Simulation summary

We ran ωB97M-V//ωB97X-D3(BJ) on the gas-phase dissociative electron attachment e⁻ + HfMe4 → HfMe3 + CH3⁻ (remark: not checked against measurements) and found that its reaction threshold energy from thermochemistry at 0 K is 3.53 eV.

When the reaction OH* + Hacac → acac* + H2O (Hacac = acetylacetone (enol)) on amorphous TiO2 with 4.1 OH per nm² (1.46 nm² cell, gas at 10 Pa) is calculated with transition-state theory on r2SCAN+rVV10 (remark: this method missed its lab check on sticking probabilities; one patch of a glass that a learned potential made; with estimated vibrations), the log10 of the net rate per site in s⁻¹ at 150 °C, ignoring competing reactions is 2.8, the log10 of the net rate per site in s⁻¹ at 250 °C, ignoring competing reactions is 2.8, the log10 of the net rate per site in s⁻¹ at 350 °C, ignoring competing reactions is 2.6 and the log10 of the net rate per site in s⁻¹ at 450 °C, ignoring competing reactions is 2.5.

When tetrakis(dimethylamido)titanium adsorbed on a full inhibitor layer of (dimethylamino)trimethylsilane (bound by SiMe3(NMe2) → SiC5H14N* + ½ H2; 1.9 per nm²) on bare Ru(0001) (1.57 nm² cell) is calculated with transition-state theory on optB88-vdW//r2SCAN+rVV10 (remark: not checked against measurements; with estimated vibrations), the log10[k_des,mol (s⁻¹)] at 150 °C is 10.1, the log10[k_des,mol (s⁻¹)] at 250 °C is 11.8 and the log10[k_des,mol (s⁻¹)] at 350 °C is 12.9.

When the reaction Ru(PhEt)(Et-chd) → C16H21Ru* + H* (by C-H scission; Ru(PhEt)(Et-chd) = (1-ethyl-1,4-cyclohexadiene)(ethylbenzene)ruthenium) on amorphous WO₃ with an OH density of 4.1 nm⁻², as a model of native W oxide (1.46 nm² surface unit cell) is calculated with HSE06-D3(BJ)//r2SCAN+rVV10 (remark: r2SCAN+rVV10 missed its lab check on barriers; a lower path may exist; its electronic state is in doubt; one patch of a glass that a learned potential made; the path was followed in a higher electronic state), the ΔETS (vs. separated reactants) is 0.17 eV.